Calculated properties

We ran TASK on trigonal HfZr2SiC4 [#156] (at 5 GPa) (remark: doubtful) and found that its harmonic mean of the directional hole effective masses is 1.031 mₑ. When tetragonal Ag3Sn2Sb [#123] is calculated with TM (remark: doubtful), the reflectance at 589 nm is 75.10 %, the refractive index n (λ = 589 nm) is 1.904 and the extinction coefficient κ (λ = 589 nm) is 4.706. We ran r2SCAN-L on trigonal HfMoCN [#156] (in the NbMoCN lattice) and found that its density of states within about 0.2 eV of the Fermi energy is 0.342 states/eV per atom. When cubic KSbF6 [#225] (uniaxially strained by +1.5% along [001], zero transverse strain) is calculated with HSE06@PBE, the calculated bandgap is 7.8 eV.